Simulation summary

compound & space group & theory & energy separation ΔE to the next valence band [eV] \\
\hline
C$_{18}$H$_{12}$F$_2$O$_6$ & #14 & r²SCAN+rVV10 & 0.00 \\
C7H7ClN4 & P21/c & r²SCAN+rVV10 & 0.00 \\